Crystal & Space group & Case & Theory & Remark & Result \\
\hline
V6AlGe & Pm-3 & lead dopant on a germanium site, 1 in every 4 substituted & DFT (PBEsol) & - & density of states within about 0.4 eV of the Fermi level 1.325 states/eV per atom; net spin moment of the cell 0.000 μB; largest spin moment on one atom 0.000 μB \\
YNiAl3 & Pnma & (001) surface, 5.3 Å film & DFT (r2SCAN) & - & work function 3.09 eV \\
Al2TaNbO8 & Cm & phosphorus dopant on an oxygen site (site 6 of 8), 4.17% P-doped & DFT (PBEsol) & - & net spin moment of the cell 1 μB; largest spin moment on one atom 0.280 μB \\
MnBiS2Br & C2/m & - & r2SCAN0 & not the ground state & calculated widest gap near the Fermi level 3.180 eV; calculated gap between filled and empty levels 3.180 eV; largest spin moment on one atom 4.662 μB \\